According to DFT (r2SCAN), Mn7Ge2Sb16 in R-3 has a magnetic moment of 0.92 μB per atom.
According to DFT (r2SCAN), MnRu2 in Cmcm has a magnetic moment of 0.00 μB per atom.
At the DFT (r2SCAN) level, CaHf5Pd in Pmma shows a magnetic moment of 0.00 μB per atom.
According to DFT (r2SCAN), La2Mg2Te5 in P42/nmc has a magnetic moment of 0.00 μB per atom.
At the r2SCAN+U level, Fe3VO6 in Ibca (remark: the magnetic order is undecided) shows a magnetic moment of 0.00 μB per atom.
At the DFT (r2SCAN) level, Zn3PtO5 in Pbam shows a magnetic moment of 0.00 μB per atom.
According to DFT (r2SCAN), Ba3RhSe5 in P21/m has a magnetic moment of 0.00 μB per atom.
At the DFT (r2SCAN) level, Al3C2N in P21/m shows a magnetic moment of 0.00 μB per atom.
According to r2SCAN+U, Ti3V10O16 in Pm-3n has a magnetic moment of 0.00 μB per atom.
According to DFT (r2SCAN), Ti3VN5 in Cm has a magnetic moment of 0.00 μB per atom.
At the DFT (r2SCAN) level, Ca3LaAs3 in P213 shows a magnetic moment of 0.00 μB per atom.
At the r2SCAN+U level, Ni2WO5 in P21/c shows a magnetic moment of 0.00 μB per atom.